| compound | case | functional | remark | result |
|---|---|---|---|---|
| the aqueous cleavage of the Si-O bond of SiF-O at a corner of the cage Si4O6, whose other corners bear H (a cluster model of SiO2) by HF | 3 further explicit waters, etchant at 1 mol/L, associative path | r²SCAN-D4/SMD//B3LYP-D4 | this method missed its lab check; the change with temperature is unreliable | lg(k/s⁻¹) per bond from Eyring theory at 80 °C and c(etchant) = 1 mol/L 6.3 |
| the aqueous cleavage of the Sc-O bond of Sc(OH)F(H2O)-OSc(OH)2(H2O) (a cluster model of Sc2O3) by OH⁻ | 3 further explicit waters, etchant at 1 mol/L, hydrolysis | LC-ωPBE-D3(BJ)/SMD//B3LYP-D4 | this method missed its lab check; the change with temperature is unreliable; the metal has fewer neighbors than in many solids, so may react far more easily than its film; the metal may hold too few waters; ωB97M-V's barriers on metals are below measured ones; forms with a further bridge, which can be much lower, were left out | lg(k/s⁻¹) per bond from Eyring theory at 80 °C and c(etchant) = 1 mol/L 6.1 |
| aqueous cleavage of the Ge-Si bond of GeH-Si at a corner of a ten-atom cage cut from silicon and capped with H, as on a (111) face, with Si elsewhere (a cluster model of SiGe) by HF2⁻ | microsolvated by 3 additional H2O, c(etchant) = 1 mol/L, direct path without an adduct | PBE0-D3(BJ)/SMD//B3LYP-D4 | this method missed its lab check; the change with temperature is unreliable; ωB97M-V's barriers for Ge and SiGe are far above those from measured etch rates | lg(k/s⁻¹) per bond from Eyring theory at 80 °C and c(etchant) = 1 mol/L -14.8 |
| Ti–O bond cleavage in TiF3-OTi(OH)3 (a cluster model of TiO2) by OH⁻ in aqueous solution | hydrolytic pathway, 1 M etchant, 3 added explicit waters | ωB97M-V/C-PCM//B3LYP-D4 | this method missed its lab check; the change with temperature is unreliable; the metal has fewer neighbors than in many solids, so may react far more easily than its film; the metal may hold too few waters; ωB97M-V's barriers on metals are below measured ones; forms with a further bridge, which can be much lower, were left out | lg(k/s⁻¹) per bond from Eyring theory at 80 °C and c(etchant) = 1 mol/L 7.3 |
| the aqueous oxidation of the Si-B bond of SiH2(OH)-BH3⁻ (a cluster model of boron-doped silicon) by HO2⁻ | 3 further explicit waters, etchant at 1 mol/L, one-step oxidation | ωB97M-V/C-PCM//B3LYP-D4 | this method missed its lab check; the change with temperature is unreliable; continuum solvation is poor at so high a charge | lg(k/s⁻¹) per bond from Eyring theory at 80 °C and c(etchant) = 1 mol/L -1.4 |
| Si-H cleavage reaction between F⁻(aq) and the Si(GeH3)2F-H cluster model of SiGe | 3 added explicit waters, c(etchant) = 1 mol/L, along the associative path | r²SCAN-D4/SMD//B3LYP-D4 | this method missed its lab check; the change with temperature is unreliable | lg(k/s⁻¹) per bond from Eyring theory at 80 °C and c(etchant) = 1 mol/L 0.1 |
| Al–O bond cleavage in AlF2(H2O)-OAl(OH)2(H2O) (a cluster model of Al2O3) by HF2⁻ in aqueous solution | plus 3 explicit H2O, etchant conc. 1 M, route beginning with attachment of the incoming group to the metal | r²SCAN-D4/SMD//B3LYP-D4 | this method missed its lab check; the change with temperature is unreliable; the metal has fewer neighbors than in many solids, so may react far more easily than its film; the metal may hold too few waters; ωB97M-V's barriers on metals are below measured ones; forms with a further bridge, which can be much lower, were left out | lg(k/s⁻¹) per bond from Eyring theory at 80 °C and c(etchant) = 1 mol/L 8.6 |
| aqueous-phase scission of the gallium–phosphorus bond in Ga(OH)2(H2O)-PH2 (a molecular model for GaP) by HCl | 3 extra explicit H2O, [preassociated etchant] = 1 M, via initial coordination of the entering group to the metal | LC-ωPBE-D3(BJ)/SMD//B3LYP-D4 | this method missed its lab check; the change with temperature is unreliable; the metal has fewer neighbors than in many solids, so may react far more easily than its film; the metal may hold too few waters; ωB97M-V's barriers on metals are below measured ones | base-10 logarithm of the per-bond Eyring rate in s⁻¹ at 80 °C and a pre-associated etchant concentration of 1 mol L⁻¹ 3.6 |
| Si–O bond cleavage in Si(OSiH3)F2-OSiH3 (a cluster model of SiO2) by HF2⁻ in aqueous solution | 3 added explicit waters, c(etchant) = 1 mol/L, along the associative path | ωB97M-V/C-PCM//B3LYP-D4 | this method missed its lab check; the change with temperature is unreliable | lg(k/s⁻¹) per bond from Eyring theory at 80 °C and c(etchant) = 1 mol/L 5.9 |
| F⁻-induced scission of the Si-Br bond of the halogen-etched Si model cluster SiH2(SiH3)-Br in water | 3 added explicit waters, c(etchant) = 1 mol/L, along the associative path | LC-ωPBE-D3(BJ)/SMD//B3LYP-D4 | this method missed its lab check; the change with temperature is unreliable; rough, as its top isn't a saddle | lg(k/s⁻¹) per bond from Eyring theory at 80 °C and c(etchant) = 1 mol/L 6.5 |
| aqueous-phase Si–O bond scission in the SiO2 cluster model Si(OSiH3)F2-OSiH3 by CH3COOH | 3 added explicit waters, c(etchant) = 1 mol/L, along the associative path | LC-ωPBE-D3(BJ)/SMD//B3LYP-D4 | this method missed its lab check; the change with temperature is unreliable | lg(k/s⁻¹) per bond from Eyring theory at 80 °C and c(etchant) = 1 mol/L -1.0 |
| the aqueous oxidation of the Si-Si bond of Si(SiH3)F2-SiH3 (a cluster model of silicon) by Br2 | 3 further explicit waters, etchant at 1 mol/L, one-step oxidation | ωB97M-V/C-PCM//B3LYP-D4 | this method missed its lab check; the change with temperature is unreliable | lg(k/s⁻¹) per bond from Eyring theory at 80 °C and c(etchant) = 1 mol/L -0.3 |